DFT results

SrAg2PbS4 (I-42m, #121), +1.5% uniaxial strain along [100]; WC; lowest optical phonon frequency at Γ (imaginary shown as negative): 46.81 cm-1
Ti4GePN2 (P-6m2); PET-OMat-S (machine-learned potential); lowest optical phonon frequency at Γ (imaginary shown as negative): 116.3 cm-1